## TiO2 (P3221)
r2SCAN meta-GGA results
enthalpy of formation: -3.22 eV/atom
expt.: TiO2 (rutile, P42/mnm): formation enthalpy -225 kcal/mol, or -3.252 eV/atom (298 K)

## NaCaI₃ (Pnma)
revPBE results
remark: doubtful: it includes the strain energy of another functional's geometry
enthalpy of formation: -1.61 eV/atom

## BaCd₂Sb₂ (Cmc2₁)
PBE+D3 results
enthalpy of formation: -0.49 eV/atom

## ScInO3 (R32)
r2SCAN meta-GGA results
enthalpy of formation: -2.84 eV/atom

## cubic perovskite KPbBr3 (Pm-3m)
DFT-LDA results
remark: doubtful: it includes the strain energy of another functional's geometry
enthalpy of formation: -1.37 eV/atom

## Os₂P₂NI (Pc)
DFT-LDA results
enthalpy of formation: 0.20 eV/atom

## AuAlSe₂ (P3m1)
revPBE results
remark: doubtful: it includes the strain energy of another functional's geometry
enthalpy of formation: -0.31 eV/atom

## ordered Sn₀.₅Ge₀.₅O₂ (P-42₁m)
SevenNet-l3i5 (machine-learned potential) results
enthalpy of formation: -1.59 eV/atom